Simulation summary

With SCAN+rVV10, we obtain for chlorine at the oxygen position (next to 1 Mg and 2 Ni) in Mg2Ni3O8 (space group C2/m) (on 1 of 16 sublattice sites) a net magnetic moment of the simulation cell (spin only) of 1 Bohr magnetons and a largest local spin magnetic moment μ_spin of 0.543 Bohr magnetons.
Calculations on hafnium at the gallium position (site 2 of 2) in monoclinic Ga2S3 (on 1 of 12 sublattice sites) with WC yield a net magnetic moment of the simulation cell (spin only) of 0.908 Bohr magnetons and a largest local spin magnetic moment μ_spin of 0.288 Bohr magnetons.
With SCAN, we obtain for Cd8PS5Te2 (space group P-42m) (far configuration) (remark: doubtful: the moment doesn't fit the electron count, so bands are partly filled on this k-mesh) a net magnetic moment of the simulation cell (spin only) of 0.651 Bohr magnetons and a largest local spin magnetic moment μ_spin of 0.183 Bohr magnetons.
With DFT (r2SCAN), we obtain for mercury at the gold position in AuCsH3N (space group C2/c) (on 1 of 8 sublattice sites) (remark: doubtful) a net magnetic moment of the simulation cell (spin only) of 0.334 Bohr magnetons and a largest local spin magnetic moment μ_spin of 0.021 Bohr magnetons.
Calculations on cerium at the yttrium position in rock-salt NY (on 1 of 16 sublattice sites) with DFT (r2SCAN) (remark: doubtful) yield a net magnetic moment of the simulation cell (spin only) of 0.333 Bohr magnetons and a largest local spin magnetic moment μ_spin of 0.278 Bohr magnetons.
With DFT (r2SCAN), we obtain for Sb substituting for Se (4-fold site) in PbCd3Se2Te2 (space group Cm) (1 in 8) (remark: doubtful) a net magnetic moment of the simulation cell (spin only) of 0.333 Bohr magnetons and a largest local spin magnetic moment μ_spin of 0.048 Bohr magnetons.
With DFT-PBEsol, we obtain for neutral antisite yttrium on the silver sublattice in AgBaSSe2Y (space group Cmcm) (cell size N_atoms = 36) (remark: doubtful: the moment doesn't fit the electron count, so bands are partly filled on this k-mesh) a net magnetic moment of the simulation cell (spin only) of 1.25 Bohr magnetons and a largest local spin magnetic moment μ_spin of 0.175 Bohr magnetons.
With DFT (r2SCAN), we obtain for niobium at the vanadium position in Al4O7V (space group Cmcm) (on 1 of 4 sublattice sites) a net magnetic moment of the simulation cell (spin only) of 6 Bohr magnetons and a largest local spin magnetic moment μ_spin of 2.408 Bohr magnetons.
With DFT (LDA), we obtain for tellurium at the phosphorus position (site 2 of 2) in As2Ga3P (space group P3m1) (Te doping level: 25%) (remark: doubtful) a net magnetic moment of the simulation cell (spin only) of 0.200 Bohr magnetons and a largest local spin magnetic moment μ_spin of 0.026 Bohr magnetons.
Calculations on a neutral In vacancy (site 7 of 7) in In7AlP4As4 (space group Pm) (32-atom cell) with r²SCAN+D3(BJ)-ATM (remark: doubtful: the moment doesn't fit the electron count, so bands are partly filled on this k-mesh) yield a net magnetic moment of the simulation cell (spin only) of 1.556 Bohr magnetons and a largest local spin magnetic moment μ_spin of 0.342 Bohr magnetons.
Calculations on vanadium at the tantalum position in trirutile NiO6Ta2 (on 1 of 8 sublattice sites) with PBEsol+SOC yield a net magnetic moment of the simulation cell (spin only) of 7.988 Bohr magnetons, a largest local spin magnetic moment μ_spin of 1.539 Bohr magnetons and a largest absolute orbital contribution to an atom's magnetic moment of 0.150 Bohr magnetons.
Calculations on silver at the calcium position (6-fold site) in Ca3O6Te (space group P21/c) (on 1 of 12 sublattice sites) with optPBE-vdW yield a net magnetic moment of the simulation cell (spin only) of 1.001 Bohr magnetons and a largest local spin magnetic moment μ_spin of 0.398 Bohr magnetons.
With r²SCAN+rVV10, we obtain for palladium at the tantalum position in O8Ta2Zn3 (space group C2/c) (on 1 of 4 sublattice sites) a net magnetic moment of the simulation cell (spin only) of 1 Bohr magnetons and a largest local spin magnetic moment μ_spin of 0.407 Bohr magnetons.
With LDA+U, we obtain for a neutral fluorine monovacancy in F6NiRh (space group P312) (cell size N_atoms = 24) a net magnetic moment of the simulation cell (spin only) of 7.991 Bohr magnetons and a largest local spin magnetic moment μ_spin of 1.743 Bohr magnetons.
Calculations on a neutral copper interstitial defect in F6KNaTi (space group P312) (cell size N_atoms = 27) with HLE16 yield a net magnetic moment of the simulation cell (spin only) of 1 Bohr magnetons and a largest local spin magnetic moment μ_spin of 0.541 Bohr magnetons.
With TASK, we obtain for a neutral indium monovacancy in ordered In0.2Al0.8P0.8As0.2 (space group R3m) (cell size N_atoms = 40) (remark: doubtful: the moment doesn't fit the electron count, so bands are partly filled on this k-mesh) a net magnetic moment of the simulation cell (spin only) of 1.214 Bohr magnetons and a largest local spin magnetic moment μ_spin of 0.370 Bohr magnetons.